First-principles data

trigonal K3LiPu2O9 [P-3m1, trigonal] by r2SCAN+U -> formation energy -2.25 eV atom⁻¹
Bi2GaTaO7 [Imma] by r2SCAN -> formation energy -2.01 eV atom⁻¹
hexagonal FeCoP [P-62m, hexagonal] by r2SCAN -> formation energy -0.42 eV atom⁻¹
orthorhombic GdFe6Ga6 [Immm, orthorhombic] by r2SCAN -> formation energy -0.27 eV atom⁻¹
cubic KNbBr6 [F-43m, cubic] by r2SCAN+rVV10 -> formation energy -1.24 eV atom⁻¹
monoclinic PbMnPuO5 [C2/c, monoclinic] by r2SCAN+U -> formation energy -2.23 eV atom⁻¹
NaBa5Pd2 [Immm] by r2SCAN -> formation energy -0.32 eV atom⁻¹
hexagonal HfRh6SiP3 [P-6, hexagonal] by r2SCAN -> formation energy -0.92 eV atom⁻¹